1. tungsten indium oxide (WInO₄) [No. 65], biaxially strained by +3% in the (001) plane, cell otherwise fixed: TPSS density of states within about 0.2 eV of the Fermi energy 0.205 states/eV per atom, energy difference ΔE with respect to the unstrained lattice 25.52 meV atom⁻¹, mean in-plane stress σ_∥ (positive = tensile) 10.65 GPa
2. Ti₂ZrAl₅ intermetallic [No. 139]: r²SCAN density of states within about 0.2 eV of the Fermi energy 0.490 states/eV per atom, G_VRH 86.76 GPa, Young's modulus E in the Hill approximation 208.2 GPa, elastic constant C11 204.0 GPa, elastic constant C12 79.44 GPa, elastic constant C13 65.03 GPa
3. Ta₃Sn intermetallic [No. 123]: AM05 density of states within about 0.2 eV of the Fermi energy 0.805 states/eV per atom, average v_F 3.176 10⁵ m/s
4. NbNi₆Ga intermetallic [No. 123]: r²SCAN density of states within about 0.2 eV of the Fermi energy 0.227 states/eV per atom
5. SnSe (tin monoselenide) [No. 42], at p = 2 GPa: r²SCAN+rVV10 density of states within about 0.2 eV of the Fermi energy 0.133 states/eV per atom
6. AuAg₂Sn intermetallic [No. 119]: HSE density of states within about 0.2 eV of the Fermi energy 0.180 states/eV per atom, average v_F 12.40 10⁵ m/s
7. TaNbN2 [Pmc21]: OFR2 density of states within about 0.2 eV of the Fermi energy 0.272 states/eV per atom
8. LaTi₂Mn₃ intermetallic [No. 123]: r²SCAN (remark: doubtful) density of states within about 0.2 eV of the Fermi energy 0.919 states/eV per atom, spin polarization near the Fermi level -39.35 %, G_VRH 34.56 GPa, Young's modulus E in the Hill approximation 85.65 GPa, elastic constant C11 77.94 GPa, elastic constant C12 31.53 GPa
9. ErPtBi [F-43m], on the lattice of ErPtSb: SOGGA11 density of states within about 0.2 eV of the Fermi energy 2.677 states/eV per atom, average v_F 0.673 10⁵ m/s, spin polarization near the Fermi level -91.92 %, max. atomic spin moment m_s 2.646 μ_B
10. Ba₂ZnIn₃ intermetallic [No. 8], lattice fixed to that of Ba₂MgIn₃: HISS+SOC density of states within about 0.2 eV of the Fermi energy 0.383 states/eV per atom
11. yttrium gallium silicide (Y₄GaSi₃) [No. 8]: DFT-LDA density of states within about 0.2 eV of the Fermi energy 0.625 states/eV per atom
12. Ca₂AgAl₇ intermetallic [No. 115]: HSE density of states within about 0.2 eV of the Fermi energy 0.151 states/eV per atom